Calculated properties

## Ag2 Al1 B1 S4 (I-4, No. 82)
an optimally tuned hybrid (PBE-based) results
tuned short-range exact-exchange admixture: 29.3 %
second central moment of the Wannier function used in the tuning procedure: 2.17 Å²